Calculated properties

Task: estimate the DFT-r2SCAN result for diffusion of manganese along the Σ3 (112)[1-10] symmetrical tilt grain boundary in face-centered cubic copper (remark: this method missed its lab check).
Answer: ΔE$_{seg}$ (reference: most stable solute site in bulk Cu, negative = segregation favored) -0.15 eV